| Compound | Case | Theory | net spin within the atom's Voronoi cell [electrons] |
|---|---|---|---|
| monoclinic hafnium oxide | complex formed by a carbon atom occupying an oxygen lattice site and a scandium atom occupying a hafnium lattice site, charge +2, spin 1/2, on the O site with 3 Hf at a mean 2.08 Å, about C1 symmetry, nucleus: Hf with 6 O at 2.07 to 2.20 Å and 1 C at 2.29 Å, 2.29 Å from the atom with the most spin | r²SCAN on HSE06 geometries | 0.099 |